First-principles data

Calculations on HfI4 adsorbed on Cu (111), bare (0.88 nm² of surface per supercell) with r2SCAN+rVV10 yield a molecular adsorption energy (negative if bound) of -2.83 eV.